{"formula": "a-InGaZnO4 model prepared by cooling at 3 K/ps", "case": "O atom (bonded to 2 Ga and 2 Zn; 2.78 Å from the defect) at an O vacancy holding two H (charge +2; as one H on metal and a hydroxyl; the missing O was bonded to 1 In, 1 Ga and 2 Zn; nearest metals Ga at 1.9 Å, Zn at 2.1 Å, Zn at 2.5 Å, In at 2.6 Å and Ga at 3.5 Å)", "xc": "LAK on r2SCAN geometries", "remark": "such values missed their lab check; a learned potential made the glass; includes a lasting rearrangement of the glass", "quadrupole coupling C_Q of ¹⁷O [MHz]": 4.39}
{"formula": "amorphous Ga2O3 (a-Ga2O3)", "case": "O atom (bonded to 3 Ga; 2.31 Å from the defect) at interstitial H (charge -1; as H on metal; nearest metals Ga at 1.6 Å, Ga at 1.9 Å, Ga at 2.8 Å, Ga at 2.9 Å and Ga at 2.9 Å)", "xc": "HSE06 on r2SCAN geometries", "remark": "such values missed their lab check; a learned potential made the glass; usually not the lowest form at this charge", "quadrupole coupling C_Q of ¹⁷O [MHz]": 4.73}
{"formula": "amorphous In2O3 (a-In2O3)", "case": "O atom (bonded to 4 In; 2.91 Å from the defect) at interstitial H (charge +1; as a hydroxyl; nearest metals In at 2.5 Å, In at 2.6 Å, In at 2.7 Å, In at 2.8 Å and In at 3.0 Å)", "xc": "LAK on r2SCAN geometries", "remark": "such values missed their lab check; a learned potential made the glass", "quadrupole coupling C_Q of ¹⁷O [MHz]": -1.88}
{"formula": "amorphous In-Ga-Zn oxide (In:Ga:Zn = 2:1:1)", "case": "O atom (bonded to 1 In, 1 Ga and 2 Zn; 3.34 Å from the defect) at an O vacancy holding one H (charge +1; as H on metal; the missing O was bonded to 3 In and 1 Zn; nearest metals Zn at 1.9 Å, In at 2.2 Å, In at 2.4 Å, In at 2.6 Å and In at 3.5 Å)", "xc": "r2SCAN meta-GGA", "remark": "such values missed their lab check; a learned potential made the glass", "quadrupole coupling C_Q of ¹⁷O [MHz]": 2.46, "field-gradient asymmetry η": 0.85}